DFT results

Crystal  System  Method  Remark  Transition level (0/2−) below Ec [eV]
O at an interstitial site in a-InGaZnO4  site with a peroxide configuration at q = 0, one O bonded to two In (2.16, 2.40 Å), the other to Ga (1.86 Å) and In (2.24 Å)  HSE06 (relaxed in HSE06)  a learned potential made the glass; not checked against measurements, and a related check on crystals missed; the RPA puts such levels lower in energy; one site in one model  1.31